Calculated properties

Crystal & Symmetry & Theory & Result \\
\hline
BiSe2 & C2/m & r2SCAN+rVV10 shifted to the HSE06 gap & n$_{∞}$ 3.53; ion-clamped dielectric constant 12.5; 589 nm refractive index 4.36; long-wavelength birefringence 0.382; birefringence at a wavelength of 589 nm 0.470; lowest photon energy with direct absorption coefficient α$_{dir}$ ≥ 1 μm⁻¹ 1.18 eV \\
LuBi$_{3}$O$_{6}$ & R$\bar{3}$ & r2SCAN shifted to the HSE06 gap & n$_{∞}$ 2.26; ion-clamped dielectric constant 5.13; 589 nm refractive index 2.36; long-wavelength birefringence 0.066; birefringence at a wavelength of 589 nm 0.097; constringence 17 \\
Rb$_{2}$Tb$_{2}$PuS$_{6}$ & C2/m & r2SCAN+rVV10 shifted to the HSE06 gap & n$_{∞}$ 2.14; ion-clamped dielectric constant 4.58; 589 nm refractive index 2.27; long-wavelength birefringence 0.208; birefringence at a wavelength of 589 nm 0.311; lowest photon energy with direct absorption coefficient α$_{dir}$ ≥ 1 μm⁻¹ 2.27 eV \\
C$_{8}$H$_{12}$F$_{6}$N$_{3}$P & P$\bar{1}$ & r2SCAN+rVV10 shifted to the HSE06 gap & n$_{∞}$ 1.55; ion-clamped dielectric constant 2.42; 589 nm refractive index 1.57; long-wavelength birefringence 0.092; birefringence at a wavelength of 589 nm 0.099; constringence 52 \\
EuGaTeO$_{6}$ & P$\bar{3}$1c & r2SCAN shifted to the HSE06 gap & n$_{∞}$ 1.88; ion-clamped dielectric constant 3.53; 589 nm refractive index 1.93; long-wavelength birefringence 0.027; birefringence at a wavelength of 589 nm 0.043; constringence 19 \\
ordered Na$_{0.8}$Li$_{0.2}$Cl & C2/m & r2SCAN shifted to the HSE06 gap & n$_{∞}$ 1.60; ion-clamped dielectric constant 2.58; 589 nm refractive index 1.62; long-wavelength birefringence 0.000; birefringence at a wavelength of 589 nm 0.000; constringence 49 \\
TlBiP$_{2}$Se$_{6}$ & P2$_{1}$/c & r2SCAN+rVV10 shifted to the HSE06 gap & n$_{∞}$ 3.07; ion-clamped dielectric constant 9.42; 589 nm refractive index 3.66; long-wavelength birefringence 0.089; birefringence at a wavelength of 589 nm 0.073; lowest photon energy with direct absorption coefficient α$_{dir}$ ≥ 1 μm⁻¹ 2.08 eV \\
RbCaPSe$_{4}$ & P2$_{1}$/m & r2SCAN+rVV10 shifted to the HSE06 gap & n$_{∞}$ 2.23; ion-clamped dielectric constant 4.97; 589 nm refractive index 2.35; long-wavelength birefringence 0.091; birefringence at a wavelength of 589 nm 0.126; lowest photon energy with direct absorption coefficient α$_{dir}$ ≥ 1 μm⁻¹ 2.95 eV \\
BaSrCdBiAs & Cmc2$_{1}$ & r2SCAN+rVV10 shifted to the HSE06 gap & n$_{∞}$ 3.31; ion-clamped dielectric constant 10.9; 589 nm refractive index 3.90; long-wavelength birefringence 0.139; birefringence at a wavelength of 589 nm 0.152; lowest photon energy with direct absorption coefficient α$_{dir}$ ≥ 1 μm⁻¹ 0.90 eV \\
K$_{2}$NpSbO$_{6}$ & Fm$\bar{3}$m & r2SCAN shifted to the HSE06 gap & n$_{∞}$ 1.97; ion-clamped dielectric constant 3.88; 589 nm refractive index 2.03; lowest photon energy with direct absorption coefficient α$_{dir}$ ≥ 1 μm⁻¹ 2.66 eV; theoretical absorption onset relative to the band gap 0.56 eV; lowest photon energy with direct absorption coefficient α$_{dir}$ ≥ 10 μm⁻¹ 4.56 eV \\
Pb$_{4}$As$_{2}$S$_{6}$ICl & Pmn2$_{1}$ & r2SCAN shifted to the HSE06 gap + SOC & n$_{∞}$ 2.89; ion-clamped dielectric constant 8.37; 589 nm refractive index 3.31; long-wavelength birefringence 0.145; birefringence at a wavelength of 589 nm 0.281; lowest photon energy with direct absorption coefficient α$_{dir}$ ≥ 1 μm⁻¹ 2.25 eV \\
PdTe$_{2}$O$_{5}$ & C2/c & r2SCAN+rVV10 shifted to the HSE06 gap & n$_{∞}$ 2.25; ion-clamped dielectric constant 5.06; 589 nm refractive index 2.35; long-wavelength birefringence 0.038; birefringence at a wavelength of 589 nm 0.024; lowest photon energy with direct absorption coefficient α$_{dir}$ ≥ 1 μm⁻¹ 2.96 eV \\